Computed values

GdTbO₂Se (space group P3m1) was studied in r2SCAN shifted to the HSE06 gap, where its no(589 nm) equals 2.31 and its refractive index nc at 589 nm equals 2.35.
TlInPo2 (space group I4/mcm) was studied in r2SCAN+rVV10 shifted to the HSE06 gap, where its no(589 nm) equals 4.54 and its refractive index nc at 589 nm equals 5.48.
Within r2SCAN shifted to the HSE06 gap, SrCuHgF₆ (space group C2) is found to have a refractive index at 589 nm in a direction 51° from the a axis of 1.52, an index of refraction for b-polarized light (589 nm) of 1.56 and a refractive index (589 nm, 26° from c) of 1.58.
C₈H₈N₂O₃ (space group P1̄) was studied in r2SCAN+rVV10 shifted to the HSE06 gap, where its refractive index at 589 nm in a direction 45° from the a axis equals 1.48, its refractive index (589 nm, 16° from c) equals 1.93 and its refractive index at 589 nm in a direction 40° from the b axis equals 2.12.
Sr₄CrN₄ (space group Pnma) was studied in r2SCAN shifted to the HSE06 gap, where its refractive index n along [100] at λ = 589 nm equals 2.62, its index of refraction for b-polarized light (589 nm) equals 2.68 and its refractive index nc at 589 nm equals 2.60.
Within r2SCAN shifted to the HSE06 gap, Ag₃AsSe₃ (space group R3c) is found to have a no(589 nm) of 3.61 and a refractive index nc at 589 nm of 3.17.
Within r2SCAN+rVV10 shifted to the HSE06 gap, CeBrCl3 (space group C2/m) is found to have an index of refraction for b-polarized light (589 nm) of 2.89, a refractive index (589 nm, 16° from c) of 3.10 and a refractive index at 589 nm in a direction 57° from the a axis of 3.50.
NaAsTeO₅ (space group P1̄) was studied in r2SCAN shifted to the HSE06 gap, where its refractive index (589 nm, 27° from c) equals 1.81, its refractive index at 589 nm in a direction 46° from the a axis equals 1.96 and its refractive index at 589 nm in a direction 21° from the b axis equals 1.98.